At the r2SCAN level, triclinic Nb24PtLa7O72 in P1 shows a cell volume per atom of 14.1 Å³ per atom.
At the r2SCAN level, luzonite-type Ga3InN4 shows a r2SCAN-calculated ε_inf of 6.15.
At the r2SCAN level, the (20-21) surface of hexagonal Al2Cu3Ca in P6/mmm shows a work function Φ of 3.51 eV.
According to r2SCAN, the (100) surface of Mg4TeSe2S in P-4m2 has a surface energy γ of 0.50 J/m2.
At the r2SCAN level, orthorhombic GaNi2Gd in Pmma shows a B0 of 103 GPa.
According to r2SCAN, Sr2(O2)F2 in C2/m has a hole polaron level depth (ε_pol − E_VBM) of 2.75 eV and a stabilisation energy of the self-trapped hole relative to the delocalised hole of 1.227 eV.
According to r2SCAN, tetragonal Bi4Pd4Zr3 in I-42m has a D_calc of 9.54 g/cc, a formation energy ΔEcp relative to the most competing phases of -30 meV/atom and a cohesive energy of the solid of 4.47 eV atom⁻¹.
At the r2SCAN+rVV10 level, monoclinic In2ZnTeS3 in Pm (orbitals: In S Te Zn) shows a calculated minimum vertical gap of the isolated monolayer minus its band gap of 0.00 eV, a monolayer ionization potential of 4.991 eV, a vacuum level difference across the freestanding monolayer of 0.04 eV, a calculated band gap shift of the free-standing single layer relative to the bulk of 0.16 eV and an isolated-layer net areal moment density m/A of 0 μB per nm².